DFT results

## Pb₂Ti₄O₉F₂ (space group C2/m)
AMSET without the carriers' screening of phonons (r2SCAN's bands fitted to HSE06's, with spin-orbit coupling) results
share of polar phonons in the pure crystal's scattering of holes at 300 K: 98 %
ratio of the best axis's peak power factor with holes at 300 K by AMSET to the worst axis's at that doping: 81.1
peak power factor with holes at 300 K by AMSET along the best axis: 6.5 μW/(cm K²)
conductivity with 10¹⁹ holes per cm³ at 300 K by AMSET: 11 S/cm
mobility with 10¹⁹ holes per cm³ at 300 K by AMSET: 7 cm²/(V s)

## YMnSi (space group Pnma)
r2SCAN results
density: 4.96 g/cm³
energy above competing phases: 16 meV/atom
cohesive energy: 4.66 eV/atom
states at Fermi level: 0.79 per eV per atom

## SrThN₂ (space group R3̄m)
r2SCANh results
energy of formation: -1.54 eV/atom

## magnesium aluminum oxide spinel
r2SCAN+U results
share of the heat-carrying phonons' scattering that is by four-phonon collisions at 300 K by the Boltzmann equation in r2SCAN+U: 2.5 %